{"formula": "amorphous SiO2 with 4.1 OH/nm²", "case": "reaction O-H* + TiBr4 → O-TiBr3* + HBr, 10 Pa gas pressure, 1.45 nm² cell", "xc": "transition-state theory on r²SCAN+rVV10", "remark": "this method missed its lab check on sticking probabilities; a higher saddle may lie on the way; a lower path may exist; one patch of a glass that a learned potential made; the adsorbed and transition states count from slightly different forms of the surface; the slab has a lower form", "Arrhenius activation energy of the surface reaction starting from the adsorbed state at 250 °C [eV]": 0.42, "log10 of the first-order pre-exponential factor for reaction of the adsorbed species in s⁻¹ at 250 °C": 12.5, "log10 of the forward rate constant from the adsorbed state (s⁻¹) at 250 °C": 8.4}
{"formula": "bare TiN(100) surface", "case": "reaction Ru(EtCp)2 → C14H17Ru* + H* (by C-H scission, on the surface's metal atoms; Ru(EtCp)2 = bis(ethylcyclopentadienyl)ruthenium) at a full inhibitor layer of butanethiol (bound by BuSH → C4H9S* + ½ H2; 5.6 per nm²), less one molecule per cell,, 10 Pa gas pressure, 1.78 nm² cell", "xc": "transition-state theory on optB88-vdW//r²SCAN+rVV10", "remark": "not checked against measurements; from a constrained structure, not a true saddle; the inhibitors move aside, over an unknown barrier; the reference layer relaxed to a lower form; with estimated vibrations", "Arrhenius activation energy of the surface reaction starting from the adsorbed state at 250 °C [eV]": 2.78, "log10 of the forward rate constant from the adsorbed state (s⁻¹) at 250 °C": -13.3, "log10 of the reaction probability per surface collision at 250 °C": -24.6}
{"formula": "clean (0001) surface of ruthenium", "case": "reaction HfCp2Cl2 → C10H9Cl2Hf* + H* (by C-H scission; HfCp2Cl2 = dichlorobis(cyclopentadienyl)hafnium) at a full inhibitor layer of bis(dimethylamino)dimethylsilane (bound by SiMe2(NMe2)2 → SiC6H17N2* + ½ H2; 1.9 per nm²), 10 Pa gas pressure, 1.57 nm² cell", "xc": "transition-state theory on rev-vdW-DF2//r²SCAN+rVV10", "remark": "not checked against measurements; an unconfirmed saddle; the inhibitors move aside, over an unknown barrier; with estimated vibrations", "Arrhenius activation energy of the surface reaction starting from the adsorbed state at 250 °C [eV]": 1.46, "log10 of the forward rate constant from the adsorbed state (s⁻¹) at 250 °C": -1.9, "base-10 logarithm of the reverse rate coefficient in s⁻¹ at 250 °C": 5.1, "log10 of the reaction probability per surface collision at 250 °C": -15.1}
{"formula": "clean (110) surface of molybdenum", "case": "reaction MoO2Cl2 → MoO2Cl* + Cl* at a full inhibitor layer of chlorotrimethylsilane (bound by SiMe3Cl → SiC3H9* + Cl*; 2.0 per nm²), 10 Pa gas pressure, 1.54 nm² cell", "xc": "transition-state theory on r²SCAN+rVV10", "remark": "not checked against measurements; an unconfirmed saddle; the inhibitors move aside, over an unknown barrier; with estimated vibrations", "Arrhenius activation energy of the surface reaction starting from the adsorbed state at 400 °C [eV]": 0.21, "log10 of the first-order pre-exponential factor for reaction of the adsorbed species in s⁻¹ at 400 °C": 13.2, "log10 of the forward rate constant from the adsorbed state (s⁻¹) at 400 °C": 11.7, "base-10 logarithm of the reverse rate coefficient in s⁻¹ at 400 °C": 9.7, "log10(r_fwd / s⁻¹) per site at 400 °C, reverse reaction neglected": 4.2}
{"formula": "bare Cu(111)", "case": "reaction RuCp2 → C10H9Ru* + H* (by C-H scission; RuCp2 = bis(cyclopentadienyl)ruthenium) at a full inhibitor layer of pyridine (bound by pyridine → C5H4N* + ½ H2; 4.7 per nm²), 1.48 nm² cell, gas at 10 Pa", "xc": "transition-state theory on optB88-vdW//r²SCAN+rVV10", "remark": "not checked against measurements; from a constrained structure, not a true saddle; the inhibitors move aside, over an unknown barrier; with estimated vibrations", "Arrhenius activation energy of the surface reaction starting from the adsorbed state at 250 °C [eV]": 4.57, "log10 of the forward rate constant from the adsorbed state (s⁻¹) at 250 °C": -31.3, "log10 of the reaction probability per surface collision at 250 °C": -41.8}
{"formula": "NH2/NH-terminated amorphous Si3N4 (4.3 NH2/nm², 4.3 NH/nm²)", "case": "reaction N-H* + MoO2Cl2 → N-MoO2Cl* + HCl at a full inhibitor layer of methanesulfonic acid (bound by MeSO3H + NH2* → CH3SO3* + NH3; 3.4 per nm²), 10 Pa gas pressure, 1.16 nm² cell", "xc": "transition-state theory on ωB97M-V//r²SCAN+rVV10", "remark": "not checked against measurements; its edge-sharing tetrahedra may be unusually reactive; one patch of a glass that a learned potential made; the slab has a lower form; with estimated vibrations", "Arrhenius activation energy of the surface reaction starting from the adsorbed state at 400 °C [eV]": 1.81, "log10 of the forward rate constant from the adsorbed state (s⁻¹) at 400 °C": -0.3, "base-10 logarithm of the reverse rate coefficient in s⁻¹ at 400 °C": 5.3, "log10 of the reaction probability per surface collision at 400 °C": -11.6}
{"formula": "amorphous TiO2 with 4.1 OH per nm²", "case": "reaction Ru(tmm)(CO)3 → Ru(tmm)(CO)2* + CO (Ru(tmm)(CO)3 = tricarbonyl(trimethylenemethane)ruthenium) at a full inhibitor layer of pyridine (bound by pyridine + H* → C5H6N*; 1.4 per nm²), 1.46 nm² cell, gas at 10 Pa", "xc": "transition-state theory on ωB97M-V//r²SCAN+rVV10", "remark": "not checked against measurements; an unconfirmed saddle; one patch of a glass that a learned potential made; the reference layer relaxed to a lower form; with estimated vibrations", "Arrhenius activation energy of the surface reaction starting from the adsorbed state at 250 °C [eV]": 1.55, "log10 of the forward rate constant from the adsorbed state (s⁻¹) at 250 °C": -2.2, "base-10 logarithm of the reverse rate coefficient in s⁻¹ at 250 °C": 6.1, "log10 of the reaction probability per surface collision at 250 °C": -13.3}
{"formula": "hydroxylated monoclinic ZrO2(-111), with 4.5 bridging OH per nm²", "case": "reaction O-H* + Hf(OtBu)4 → O-Hf(OtBu)3* + tBuOH (Hf(OtBu)4 = tetrakis(tert-butoxo)hafnium), 1.33 nm² cell, gas at 10 Pa", "xc": "transition-state theory on optB88-vdW//r²SCAN+rVV10", "remark": "r2SCAN+rVV10 missed its lab check on sticking probabilities; includes a rearrangement of the surface", "Arrhenius activation energy of the surface reaction starting from the adsorbed state at 250 °C [eV]": 0.35, "log10 of the forward rate constant from the adsorbed state (s⁻¹) at 250 °C": 10.2}
{"formula": "amorphous Al2O3 with 7.2 OH/nm²", "case": "reaction O-H* + Hf(NMe2)4 → O-Hf(NMe2)3* + HNMe2 (Hf(NMe2)4 = tetrakis(dimethylamido)hafnium) at a full inhibitor layer of acetylacetone (enol) (bound by Hacac + OH* → C5H7O2* + H2O; 3.6 per nm²), 10 Pa gas pressure, 1.11 nm² cell", "xc": "transition-state theory on rev-vdW-DF2//r²SCAN+rVV10", "remark": "not checked against measurements; from a constrained structure, not a true saddle; one patch of a glass that a learned potential made; the slab has a lower form; with estimated vibrations", "Arrhenius activation energy of the surface reaction starting from the adsorbed state at 250 °C [eV]": 1.94, "log10 of the forward rate constant from the adsorbed state (s⁻¹) at 250 °C": -5.6, "log10 of the reaction probability per surface collision at 250 °C": -23.5}
{"formula": "wurtzite CoO(0001) with 5.7 bridging OH per nm² (a model of native cobalt oxide)", "case": "reaction O-H* + Ru(tmm)(CO)3 → O-Ru(CO)3(tmm·H)* (Ru(tmm)(CO)3 = tricarbonyl(trimethylenemethane)ruthenium), 10 Pa gas pressure, 1.40 nm² cell", "xc": "transition-state theory on rev-vdW-DF2//r²SCAN+rVV10", "remark": "this method missed its lab check on sticking probabilities; the saddle may be that of another motion; this method nearly closes the oxide's gap; with estimated vibrations", "Arrhenius activation energy of the surface reaction starting from the adsorbed state at 250 °C [eV]": 0.85, "log10 of the forward rate constant from the adsorbed state (s⁻¹) at 250 °C": 4.2, "base-10 logarithm of the reverse rate coefficient in s⁻¹ at 250 °C": 5.8, "log10(r_fwd / s⁻¹) per site at 250 °C, reverse reaction neglected": -5.5}
{"formula": "clean C54-TiSi2(001) surface", "case": "reaction Ru(chd)(CO)3 → Ru(chd)(CO)2* + CO* (with further changes of bonds; Ru(chd)(CO)3 = tricarbonyl(1,3-cyclohexadiene)ruthenium), 10 Pa gas pressure, 1.57 nm² cell", "xc": "transition-state theory on rev-vdW-DF2//r²SCAN+rVV10", "remark": "this method missed its lab check on sticking probabilities; includes a rearrangement of the surface; other bonds change too; the adsorbed molecule has a nearly broken bond; the slab has a lower form; with estimated vibrations", "Arrhenius activation energy of the surface reaction starting from the adsorbed state at 250 °C [eV]": 0.72, "log10 of the forward rate constant from the adsorbed state (s⁻¹) at 250 °C": 6.2}
{"formula": "Si0.5Ge0.5(100)-2×1 surface with one chlorine atom bonded to each end of every dimer", "case": "reaction PCl3 → PCl2* + Cl* (opening one of the surface's Si-Ge bonds), 10 Pa gas pressure, 1.22 nm² cell", "xc": "transition-state theory on HSE06-D3(BJ)//r²SCAN+rVV10", "remark": "r2SCAN+rVV10 missed its lab check on sticking probabilities; one random arrangement of the alloy", "Arrhenius activation energy of the surface reaction starting from the adsorbed state at 250 °C [eV]": 2.14, "log10 of the forward rate constant from the adsorbed state (s⁻¹) at 250 °C": -8.6, "base-10 logarithm of the reverse rate coefficient in s⁻¹ at 250 °C": 2.4, "log10(r_fwd / s⁻¹) per site at 250 °C, reverse reaction neglected": -17.6}
{"formula": "a-WO3 surface (4.1 OH nm⁻²) representing the native oxide of tungsten", "case": "reaction O-H* + MoO2Cl2 → O-MoO2Cl* + HCl at a full inhibitor layer of (dimethylamino)trimethylsilane (bound by SiMe3(NMe2) + H* → SiC3H9* + C2H7N; 2.7 per nm²), less one molecule per cell,, 10 Pa gas pressure, 1.46 nm² cell", "xc": "transition-state theory on ωB97M-V//r²SCAN+rVV10", "remark": "not checked against measurements; one patch of a glass that a learned potential made; with estimated vibrations", "Arrhenius activation energy of the surface reaction starting from the adsorbed state at 400 °C [eV]": 1.64, "log10 of the forward rate constant from the adsorbed state (s⁻¹) at 400 °C": 0.9, "base-10 logarithm of the reverse rate coefficient in s⁻¹ at 400 °C": 9.3, "log10 of the reaction probability per surface collision at 400 °C": -11.2}
{"formula": "amorphous Si2N2O functionalized with NH2 at 1.7/nm², OH at 3.4/nm² and NH at 3.4/nm²", "case": "reaction O-H* + Ge2H6 → O-GeH2(GeH3)* + H2, 10 Pa gas pressure, 1.18 nm² cell", "xc": "transition-state theory on r²SCAN+rVV10", "remark": "this method missed its lab check on sticking probabilities; its edge-sharing tetrahedra may be unusually reactive; one patch of a glass that a learned potential made; the slab has a lower form; with estimated vibrations", "Arrhenius activation energy of the surface reaction starting from the adsorbed state at 250 °C [eV]": 1.66, "log10 of the first-order pre-exponential factor for reaction of the adsorbed species in s⁻¹ at 250 °C": 11.2, "log10 of the forward rate constant from the adsorbed state (s⁻¹) at 250 °C": -4.8, "base-10 logarithm of the reverse rate coefficient in s⁻¹ at 250 °C": -2.0, "log10 of the reaction probability per surface collision at 250 °C": -17.2}
{"formula": "amorphous HfO2 with 6.7 OH/nm²", "case": "reaction HfCl4 → HfCl3* + Cl* at a full inhibitor layer of trimethoxy(propyl)silane (bound by Si(nPr)(OMe)3 + H* → SiC5H13O2* + CH4O; 2.5 per nm²), 10 Pa gas pressure, 1.19 nm² cell", "xc": "transition-state theory on HSE06-D3(BJ)//r²SCAN+rVV10", "remark": "not checked against measurements; from a constrained structure, not a true saddle; one patch of a glass that a learned potential made; the top may be a constrained point on the way into the layer; with estimated vibrations", "Arrhenius activation energy of the surface reaction starting from the adsorbed state at 250 °C [eV]": 0.60, "log10 of the forward rate constant from the adsorbed state (s⁻¹) at 250 °C": 7.7, "log10(r_fwd / s⁻¹) per site at 250 °C, reverse reaction neglected": 3.8}
{"formula": "amorphous InGaZnO4 with 6.9 OH/nm²", "case": "reaction [C6H5N]H* + Hf(NMe2)4 → [C6H5N]Hf(NMe2)3* + HNMe2 (Hf(NMe2)4 = tetrakis(dimethylamido)hafnium) at a full inhibitor layer of aniline (bound by aniline + OH* → C6H6N* + H2O; 4.3 per nm²), 10 Pa gas pressure, 1.16 nm² cell", "xc": "transition-state theory on rev-vdW-DF2//r²SCAN+rVV10", "remark": "not checked against measurements; a higher saddle may lie on the way; from a constrained structure, not a true saddle; one patch of a glass that a learned potential made; the slab has a lower form; with estimated vibrations", "Arrhenius activation energy of the surface reaction starting from the adsorbed state at 250 °C [eV]": 3.16, "log10 of the forward rate constant from the adsorbed state (s⁻¹) at 250 °C": -20.8, "log10 of the reaction probability per surface collision at 250 °C": -34.3}
{"formula": "(110) face of silicon in which every outermost atom carries one hydrogen atom", "case": "reaction Si-H* + MoO2Cl2 → Si-(MoO2Cl2·H)*, 10 Pa gas pressure, 1.25 nm² cell", "xc": "transition-state theory on optB88-vdW//r²SCAN+rVV10", "remark": "r2SCAN+rVV10 missed its lab check on sticking probabilities; with estimated vibrations", "Arrhenius activation energy of the surface reaction starting from the adsorbed state at 250 °C [eV]": 0.81, "log10 of the forward rate constant from the adsorbed state (s⁻¹) at 250 °C": 4.0, "base-10 logarithm of the reverse rate coefficient in s⁻¹ at 250 °C": 3.4, "log10(r_fwd / s⁻¹) per site at 250 °C, reverse reaction neglected": -4.8}
{"formula": "amorphous Ta2O5 with 4.7 OH per nm²", "case": "reaction O-H* + MoCl5 → O-MoCl4* + HCl at a full inhibitor layer of (dimethylamino)trimethylsilane (bound by SiMe3(NMe2) + H* → SiC3H9* + C2H7N; 3.9 per nm²), less one molecule per cell,, 1.27 nm² cell, gas at 10 Pa", "xc": "transition-state theory on r²SCAN+rVV10", "remark": "not checked against measurements; from a constrained structure, not a true saddle; one patch of a glass that a learned potential made; the slab has a lower form; the true top may be higher; with estimated vibrations", "Arrhenius activation energy of the surface reaction starting from the adsorbed state at 400 °C [eV]": 1.32, "log10 of the first-order pre-exponential factor for reaction of the adsorbed species in s⁻¹ at 400 °C": 12.4, "log10 of the forward rate constant from the adsorbed state (s⁻¹) at 400 °C": 2.5, "log10 of the reaction probability per surface collision at 400 °C": -11.2}
{"formula": "clean (110) surface of tungsten", "case": "reaction Mo(CO)6 → Mo(CO)5* + CO* at a full inhibitor layer of acetylacetone (enol) (bound by Hacac → C5H7O2* + ½ H2; 2.7 per nm²), 10 Pa gas pressure, 1.48 nm² cell", "xc": "transition-state theory on rev-vdW-DF2//r²SCAN+rVV10", "remark": "not checked against measurements; from a constrained structure, not a true saddle; other bonds change too; the inhibitors move aside, over an unknown barrier; the top may be a constrained point on the way into the layer; with estimated vibrations", "Arrhenius activation energy of the surface reaction starting from the adsorbed state at 250 °C [eV]": 2.18, "log10 of the forward rate constant from the adsorbed state (s⁻¹) at 250 °C": -10.6, "base-10 logarithm of the reverse rate coefficient in s⁻¹ at 250 °C": -0.4, "log10(r_fwd / s⁻¹) per site at 250 °C, reverse reaction neglected": -20.9}
{"formula": "Cu2O(100) with bridging OH at an areal density of 5.6/nm², standing in for copper's native oxide", "case": "reaction Ru(EtCp)2 → C14H17Ru* + H* (by C-H scission, and then H2O leaves to the gas; Ru(EtCp)2 = bis(ethylcyclopentadienyl)ruthenium) at a full inhibitor layer of bis(dimethylamino)dimethylsilane (bound by SiMe2(NMe2)2 + H* → SiC4H12N* + C2H7N; 1.4 per nm²), 10 Pa gas pressure, 1.43 nm² cell", "xc": "transition-state theory on HSE06-D3(BJ)//r²SCAN+rVV10", "remark": "not checked against measurements; with estimated vibrations", "Arrhenius activation energy of the surface reaction starting from the adsorbed state at 250 °C [eV]": 1.53, "log10 of the forward rate constant from the adsorbed state (s⁻¹) at 250 °C": -1.8, "base-10 logarithm of the reverse rate coefficient in s⁻¹ at 250 °C": 10.4, "Ea for desorption of the gaseous product (Arrhenius, 250 °C) [eV]": 0.72, "log10 k_des (k_des in s⁻¹) for the gaseous product at 250 °C": 9.5, "log10 of the reaction probability per surface collision at 250 °C": -13.1}